Computed values

DFT (r2SCAN) predicts that Cu<sub>3</sub>Ni<sub>2</sub>Zr [No. 191] (remark: doubtful: the average over energy may be far from the value at the Fermi level itself, and can even change the other way) has a density of states within about 0.2 eV of the Fermi level of 0.533 states/eV per atom.
hybrid DFT (HSE06) gives CsMoO<sub>6</sub>Se [No. 149] (at the lattice parameters of CsMoTeO<sub>6</sub>) a density of states within about 0.2 eV of the Fermi level of 0.124 states/eV per atom.
vdW-DF-cx predicts that Hf<sub>3</sub>S<sub>5</sub>Te [No. 156] (+3.6% equibiaxial strain in (0001)) has a density of states within about 0.2 eV of the Fermi level of 0.207 states/eV per atom.
SCAN gives Ir5Cu [P4/mmm] a density of states within about 0.2 eV of the Fermi level of 0.875 states/eV per atom.
r2SCAN+rVV10 predicts that Au<sub>2</sub>LiP<sub>2</sub>Yb [No. 164] has a density of states within about 0.2 eV of the Fermi level of 1.319 states/eV per atom.
DFT (PBEsol) gives AlCoRh [No. 156] a density of states within about 0.2 eV of the Fermi level of 0.952 states/eV per atom, a spin polarisation near the Fermi level of -18.46 %, a shear modulus (Hill average) of 97.15 GPa, a Young's modulus (Hill average) of 247.4 GPa, an elastic constant C11 of 318.7 GPa and an elastic constant C12 of 119.0 GPa.
DFT (PBEsol) predicts that InTa3Bi5 [P6/mmm] has a density of states within about 0.2 eV of the Fermi level of 0.541 states/eV per atom.
WC predicts that Al<sub>4</sub>Co<sub>5</sub>Ti [No. 123] has a density of states within about 0.2 eV of the Fermi level of 0.645 states/eV per atom and a largest spin moment on one atom of 0.000 μB.